DFT results

crystal, symmetry, theory, result
Pu2Ir5B4, "Fmmm, No. 69", r²SCAN, 6d orbital population per Pu atom (occupied states) 2.3; Pu 6d-band center vs. EF (occupied states) -3.98 eV; 5f orbital population per Pu atom (occupied states) 5.4; Pu 5f-band center vs. EF (occupied states) -1.16 eV; 5d orbital population per Ir atom (occupied states) 7.8; Ir 5d-band center vs. EF (occupied states) -4.18 eV
BiTiWO6, "C2, No. 5", r²SCAN+U, E_f -2.31 eV per atom
C12H10BiBr3N2, "P-1, No. 2", r²SCAN+rVV10, C24 -1.8 GPa; C25 -1.4 GPa; C26 24.6 GPa; C34 1.4 GPa; C35 -0.5 GPa; C36 -3.5 GPa
Y6SiAs2S3, "C2/m, No. 12", r²SCAN, product of resistivity and electron mean free path along the least favourable axis 23.6 ×10⁻¹⁶ Ω m²
Hf2ZrTaFe8, "P3m1, No. 156", r²SCAN, local magnetic moment on Zr -0.56 Bohr magnetons; local magnetic moment on Ta -0.70 Bohr magnetons
MgNbIr2, P4/mmm, r²SCAN, E_f -0.55 eV per atom
CsNaPbO3, "Cmcm, No. 63", r²SCAN, magnitude of e²qQ/h at the Na site 0.919 MHz; highest ν_NQR(Na) 0.463 MHz; lead electric field gradient (Vzz) -15.8 ×10²¹ V/m²; (Vxx − Vyy)/Vzz at the Pb site 0.69
Sc6BiAs2P3, "C2/m, No. 12", r²SCAN, Drude plasma energy ħΩ_p 2.45 eV; root-mean-square Fermi velocity 5.77 ×10⁵ m/s; ρ0 × λ 48.9 ×10⁻¹⁶ Ω m²; minimum plasma frequency 2.31 eV; Drude plasma energy (maximum over directions) 2.63 eV; electrical resistivity times electron mean free path (ρ·λ) for transport along the best axis 44.0 ×10⁻¹⁶ Ω m²